First-principles data

PBEsol ΔSCF on HSE06 geometries run on Al2O3 on Al0.25Ga0.75N(0001), Al atom (bonded to 2 O at 1.78 to 1.87 Å and 2 N at 1.79 to 1.85 Å; 1.7 Å from the defect's centre; 0.7 Å into the amorphous Al2O3 from the interface at the N face (000-1) of Al0.25Ga0.75N) at an O vacancy (charge 0; 1.1 Å into the amorphous Al2O3 from the interface at the N face (000-1) of Al0.25Ga0.75N) in a stack (remark: atoms' shifts narrowly missed their lab check; one small model of the interface; the glass has partly ordered; atoms move off their sites; the frozen core made Al's shifts 12% off in test molecules; includes this model's interface dipole) finished: Al 2p binding energy shift referenced to the average in the interior of defect-free Al0.25Ga0.75N = 0.12 eV, Al 2p core-level shift in the initial-state approximation, relative to the average for atoms inside the Al0.25Ga0.75N in the absence of the defect = -0.16 eV, Al 2p CLS, final-state term (zero at the mean line inside defect-free Al0.25Ga0.75N) = 0.28 eV
HSE06 on r²SCAN geometries run on amorphous In-Ga-Zn-O (In:Ga:Zn = 4:1:1), In atom (bonded to 6 O at 2.06 to 2.58 Å), undefected host, quenched structure no. 3 (remark: such values missed their lab check, which had only other elements; a learned potential made the glass) finished: ¹¹⁵In NQCC (C_Q) = 256 MHz
rev-vdW-DF2//r²SCAN+rVV10 run on clean Ru(0001) surface, reaction Hacac → acac* + H* (by O-H scission; Hacac = acetylacetone (enol)), 1.01 nm² of surface per supercell (remark: r2SCAN+rVV10 missed its lab check on barriers) finished: activation barrier from the adsorbed state = 0.91 eV, ΔETS (vs. separated reactants) = -0.75 eV
LDA run on wurtzite GaN with 16.7% In on the cation sublattice, (0001) film, εxx = εyy = +1%, single SQS cell (Ga40In8N48) (remark: not checked against measurements) finished: squared thickness-mode coupling factor k_t² = 2.8 %
r²SCAN on r²SCAN+rVV10 geometries run on bare NiAl(110) surface, F atom (bonded to Ti, and to Al of the surface; one of 3 alike) of intact adsorbed TiF4, adsorbate coverage of 1.08 per nm² finished: ground-state Bader charge of F = -0.84 e, Bader charge of F with the core hole (hole charge included) = -0.10 e, number of electrons gained by the adsorbate on core-hole formation from Bader analysis, which overestimates the charge transfer = 0.48, spread of the F 1s initial-state shifts across like atoms (highest minus lowest) = 0.30 eV
harmonic transition-state theory on optB88-vdW//rev-vdW-DF2 run on the reaction SiBr2CH3* → SiBrCH3* + Br* on Si-terminated C49-TiSi2(021) (axes a < c < b) (remark: the same calculation in rev-vdW-DF2 missed its lab check on barriers; no saddle, as the path falls straight to the products) finished: log₁₀ of the forward rate constant kf (s⁻¹) at 200 °C = 8.9, log₁₀ of the forward rate constant kf (s⁻¹) at 300 °C = 9.6, log₁₀ of the forward rate constant kf (s⁻¹) at 400 °C = 10.1, log10 of the site-normalized backward rate constant in s⁻¹ at unit coverages, 300 °C = 4.8
HSE06 ΔSCF on r²SCAN geometries run on amorphous InGaZnO4 (cooled at 270 K/ps), In atom (with a share of the trapped electrons; neighbours O at 2.15, 2.22 and 2.33 Å; nearest metal Zn at 3.01 Å; 2.03 Å from the defect) at an O vacancy holding one H (charge -1; as H on metal; the missing O was bonded to 2 In and 1 Ga; nearest metals Zn at 1.7 Å, In at 2.0 Å, In at 2.5 Å, Zn at 3.0 Å and Ga at 3.5 Å) (remark: not checked against measurements; a learned potential made the glass; it may ionize in a larger cell; metals trap two of the electrons, and in HSE06 such forms are almost never as stable as charge +1; without the cell's charged background, about 0.2 eV higher per unit of positive charge) finished: indium 3d core-level binding energy minus its mean value in the film without defects = -1.20 eV
LAK on r²SCAN geometries run on amorphous-phase Ga2O3, O atom (bonded to 4 Ga; to 3 Ga without the defect; 3.80 Å from the defect) at an O vacancy (charge +2; the missing O was bonded to 3 Ga; nearest metals Ga at 1.9 Å, Ga at 2.0 Å, Ga at 2.1 Å, Ga at 2.7 Å and Ga at 2.9 Å) (remark: such values missed their lab check; a learned potential made the glass) finished: C_Q(¹⁷O) = 3.22 MHz
rev-vdW-DF2 run on bare Mo(110), ordered monolayer of the thiol C6H5F9S (R-SH → RS* + ½ H2, R = 1H,1H,2H,2H-perfluorohexyl), 2.86 molecules per nm², 1 per cell (remark: this kind of calculation missed its lab check) finished: height of the monolayer's topmost atom above that of the uncoated surface, excluding hydrogen atoms = 8.1 angstrom
harmonic transition-state theory on optB88-vdW//rev-vdW-DF2 run on the reaction SiH2I* → SiH2* + I* on Ni-terminated δ-Ni2Si(100) (axes b < a < c) (remark: the same calculation in rev-vdW-DF2 missed its lab check on barriers; a pose with a barely broken bond is lower) finished: log₁₀ of the forward rate constant kf (s⁻¹) at 200 °C = 9.5, log₁₀ of the forward rate constant kf (s⁻¹) at 300 °C = 10.1, log₁₀ of the forward rate constant kf (s⁻¹) at 400 °C = 10.5
scalar-relativistic CCSD(T) run on isolated neutral He–In diatomic system, lowest potential curve found, separated-atom asymptote set to zero (remark: not checked against measurements) finished: V(r = 2.2 Å) = 0.359 eV, V(r = 2.4 Å) = 0.186 eV, V(r = 2.6 Å) = 0.092 eV, V(r = 2.8 Å) = 0.041 eV
r²SCAN+rVV10 run on 4-layer stack of BN in Ab Ba Ab Ba stacking, anion positions in capital letters, lowest atomic plane first (remark: not checked against measurements) finished: layer 1 character of the conduction-band minimum (bottom layer = 1) = 11 %, layer 2 character of the conduction-band minimum (bottom layer = 1) = 39 %, layer 3 character of the conduction-band minimum (bottom layer = 1) = 39 %, layer 4 character of the conduction-band minimum (bottom layer = 1) = 11 %
r²SCAN+rVV10 run on slab model of the tetragonal Hf0.5Zr0.5O2 (112) surface (P42/nmc, free-standing, 8 cation layers), indexing cell: 3.6 × 3.6 × 5.2 Å, cation order: alternating Hf/Zr planes, biaxial strain: -3%, adsorbates: none (remark: not checked against measurements; the film left that phase as it relaxed, and what it became depends on the search) finished: cation interlayer distance d_1,2, counted from the surface and averaged over the two sides of the slab = 1.688 angstrom, cation interlayer distance d_2,3, counted from the surface and averaged over the two sides of the slab = 2.006 angstrom, cation interlayer distance d_3,4, counted from the surface and averaged over the two sides of the slab = 2.024 angstrom, cation interlayer distance d_4,5, counted from the surface and averaged over the two sides of the slab = 1.947 angstrom
harmonic transition-state theory on optB88-vdW//rev-vdW-DF2 run on decomposition of surface-bound CH to surface-bound carbon and hydrogen atoms on aluminum/scandium-terminated Al3Sc(111) (remark: the same calculation in rev-vdW-DF2 missed its lab check on barriers; an adsorbed atom has sunk below the surface) finished: log10 of the site-normalized backward rate constant in s⁻¹ at unit coverages, 300 °C = -2.4
r2SCAN run on amorphous In-Ga-Zn-O (In:Ga:Zn = 1:1:2), Ga atom (bonded to 4 O; to 5 O without the defect; 2.46 Å from the defect) at an O vacancy holding one H (charge +1; as H on metal; the missing O was bonded to 1 In, 1 Ga and 2 Zn; nearest metals Zn at 2.0 Å, Zn at 2.0 Å, In at 2.2 Å, Ga at 2.5 Å and Zn at 3.4 Å) (remark: such values missed their lab check; a learned potential made the glass) finished: ⁷¹Ga NMR quadrupolar coupling parameter C_Q = -17.3 MHz, asymmetry parameter of the nuclear quadrupole interaction = 0.57
r²SCAN+rVV10 run on amorphous Al2O3 with 7.2 OH per 100 Å² of surface, inhibitor layer of imidazole (bound by imidazole → imidazole*), 1.11 nm² of surface per supercell (remark: this method missed its lab check on layers' densities and losses; one more molecule would fit; one patch of a glass that a learned potential made; the slab has a lower form) finished: ΔE per molecule added, θ = 0.9 → 1.8 nm⁻² = -1.07 eV, ΔE per molecule added, θ = 1.8 → 2.7 nm⁻² = -0.68 eV